Computed values

Li$_{6}$TiSi (space group No. 166) by r²SCAN => volume 17 A^3/atom
RbBe(BF$_{4}$)F$_{2}$ (space group No. 6), (100) slab by r²SCAN => surface energy per unit area 0.2 J/m2
SrSnO2 (space group Pca21) by r²SCAN => formation energy -2.3 eV atom⁻¹
MgBe$_{8}$C$_{3}$N$_{2}$ (space group No. 164), (0001) slab by r²SCAN => E$_{vac}$ − E$_{VBM}$ 3.5 eV
CrIr$_{2}$O$_{7}$ (space group No. 4) by r2SCAN+rVV10 (remark: the magnetic order is undecided) => net magnetization 0.1 Bohr magnetons per atom
Sc2TaNiOs4B2 (space group P4/mbm) by r²SCAN => formation energy -0.6 eV atom⁻¹
W7Ge3 (space group P4/nmm) by r²SCAN => mass per unit volume 16.14 g/cc, energy relative to competing phases 66 meV atom⁻¹, N(E$_{F}$) 0.19 per eV per atom
Ti2TaC2 (space group P-3m1) by GGA-PBEsol => mass per unit volume 8.25 g/cc, energy relative to competing phases 58 meV atom⁻¹, N(E$_{F}$) 0.69 per eV per atom
titanium difluoride (space group No. 136) by r²SCAN => net magnetization 0.0 Bohr magnetons per atom
Ag$_{3}$NiNbO$_{5}$ (space group No. 99) by r2SCAN+U => net magnetization 0.0 Bohr magnetons per atom
Hf$_{2}$SiO$_{6}$ (space group No. 149) by r²SCAN => mass per unit volume 8.24 g/cc, energy relative to competing phases 232 meV atom⁻¹, crystal binding energy relative to isolated atoms 7.16 eV atom⁻¹
IrTaO5 (space group Cmmm) by r2SCAN+rVV10 => volume 12 A^3/atom